Simulation summary

a wurtzite-phase Al0.67Sc0.33N (0001) layer between two grounded Si-terminated CoSi2 (111) contacts (8 cation planes thick, ordered alloy with zigzag chains of the rarer cation, fluorite-type CoSi2 strained to fit the film, abrupt single-domain model, polarized from bottom to top, with one N moved from the film's outermost layer into the electrode at the top interface, one per 83 Å², neutral cell, planes counted from the interface that the polarization points away from) was studied in r2SCAN+rVV10 (remark: not checked against measurements; an electrode reconstructed), where its defect-induced band shift relative to the Fermi level in cation plane 7 equals -0.13 eV and its defect-induced band shift relative to the Fermi level in cation plane 8 equals -0.05 eV.
a zero-bias junction of FE Hf0.5Zr0.5O2(001) (Pca2_1) with Ti-terminated TiN(111) on both sides (8 cation planes thick, ordered alloy, rock-salt TiN strained to fit the film, abrupt single-domain model, polarization counted from cubic fluorite, polarized from bottom to top, with one O vacancy in the outermost layer at the top interface, one per 79 Å², neutral cell, planes counted from the interface that the polarization points away from) was studied in r2SCAN+rVV10 (remark: not checked against measurements; the film became distorted at an interface), where its defect-induced band shift relative to the Fermi level in cation plane 7 equals 0.00 eV and its defect-induced band shift relative to the Fermi level in cation plane 8 equals 0.11 eV.
Within r2SCAN+rVV10, an MFM capacitor at V = 0 (film: Pca21 Hf0.5Zr0.5O2 (001), both electrodes: Pt (110)) (8 cation planes thick, ordered alloy, fcc Pt strained to fit the film, abrupt single-domain model, polarization counted from cubic fluorite, polarized from bottom to top, with one O moved from the film's outermost layer into the electrode at the bottom interface, one per 79 Å², neutral cell, planes counted from the interface that the polarization points away from) (remark: not checked against measurements; the electrode is strained by up to 5.7%; an electrode reconstructed; the defect is spread over several sites) is found to have a defect-induced band shift relative to the Fermi level in cation plane 7 of -0.02 eV and a defect-induced band shift relative to the Fermi level in cation plane 8 of -0.01 eV.
Within r2SCAN+rVV10, a slab of Pca2_1 Hf0.5Zr0.5O2(001) in contact on both sides with the Co face of short-circuited CoSi2(001) electrodes (8 cation planes thick, ordered alloy, fluorite-type CoSi2 strained to fit the film, abrupt single-domain model, polarization counted from cubic fluorite, polarized from bottom to top, with one O moved from the film's outermost layer into the electrode at the top interface, one per 53 Å², neutral cell, planes counted from the interface that the polarization points away from) (remark: not checked against measurements; the electrode is strained by up to 5.1%) is found to have a defect-induced band shift relative to the Fermi level in cation plane 7 of -0.18 eV and a defect-induced band shift relative to the Fermi level in cation plane 8 of -0.05 eV.
Within r2SCAN+rVV10, a shorted capacitor of polar (Pca21) Hf0.5Zr0.5O2 (001) between Mo(110) electrodes (8 cation planes thick, ordered alloy, bcc Mo strained to fit the film, abrupt single-domain model, polarization counted from cubic fluorite, polarized from bottom to top, with one O vacancy between cation planes 6 and 7 from the bottom, on a site that is fourfold in the bulk, one per 79 Å², neutral cell, planes counted from the interface that the polarization points away from) (remark: not checked against measurements) is found to have a defect-induced band shift relative to the Fermi level in cation plane 7 of 0.08 eV and a defect-induced band shift relative to the Fermi level in cation plane 8 of 0.02 eV.
a wurtzite AlN(0001) capacitor with short-circuited Mo(110) electrodes (8 cation planes thick, bcc Mo strained to fit the film, abrupt single-domain model, polarized from bottom to top, with one N moved from the film's outermost layer into the electrode at the bottom interface, one per 42 Å², neutral cell, planes counted from the interface that the polarization points away from) was studied in r2SCAN+rVV10 (remark: not checked against measurements), where its defect-induced band shift relative to the Fermi level in cation plane 7 equals -0.03 eV and its defect-induced band shift relative to the Fermi level in cation plane 8 equals -0.02 eV.